DFT results

PBEsol gives the band of the O-C stretch of CH3 bonded to O (mixed with the Si-O stretch of O bonded to Hf and Si; the 3rd highest in wavenumber of 3 such; 2 modes per cell) at the reacting site before the step O-H* + O-Hf(OMe)3* → (O)2Hf(OMe)2* + MeOH (earlier: Hf(OMe)4 monomer binds at O-H and loses OMe as MeOH) on a-SiO2 surface at a coverage of 4.1 OH/nm² (cell area 1.5 nm²) (remark: not checked against measurements; one small patch, and a learned potential made the glass; rough, from few k-points) an infrared intensity (per cell, summed over both in-plane directions) of 300 km/mol.